Calculated properties

Calculations on the reaction N2H4(g) → NH2* + NH2* (dissociative adsorption; NH2 goes to the N atom and NH2 to the In atom) at two top atoms that face each other across a trough (bare In and bare N) on bare InN(10-10) surface (1.61 nm² slab cell) with HSE06-D3(BJ)//r2SCAN+rVV10 (remark: not checked against measurements) yield an adsorption energy before reaction, E(adsorbed) − E(separated) of -1.81 eV and a reaction energy ΔE, separated reactants → product of -1.80 eV.

With r2SCAN+rVV10, we obtain for the reaction SiH4(g) → SiH3* + H* (dissociative adsorption) at the two atoms of one dimer (bare Ge and bare Ge) on clean Si(001)-2×1, with its top two layers of Ge (2.36 nm² cell) (remark: not checked against measurements) an adsorption energy before reaction, E(adsorbed) − E(separated) of -0.41 eV.

With RPBE//r2SCAN+rVV10, we obtain for the reaction O-H* + Fe(iPr-amd)2 → O-Fe(iPr-amd)* + HiPr-amd (first ligand exchange; iPr-amd = N,N'-diisopropylacetamidinato) on hydroxylated α-Al2O3(0001), with 15.3 bridging OH per nm² (1.37 nm² cell) (remark: not checked against measurements) an adsorption energy before reaction, E(adsorbed) − E(separated) of 2.11 eV, a reaction energy after desorption of the gaseous product, relative to the separated reactants of 0.68 eV, a reaction energy from separated reactants to separated products, best site found of 0.59 eV, a reaction energy to the adsorbed product state, referenced to the separated reactants, before desorption of 2.09 eV and a desorption energy E_des (gaseous product) of -1.42 eV.

With RPBE//r2SCAN+rVV10, we obtain for the reaction SbH3(g) → SbH2* + H* (dissociative adsorption) at the two atoms of one dimer (bare Ge and bare Ge) on clean Ge(001) 2×1 (2.56 nm² slab cell) (remark: not checked against measurements) an adsorption energy before reaction, E(adsorbed) − E(separated) of -0.19 eV and a reaction energy ΔE, separated reactants → product of -1.16 eV.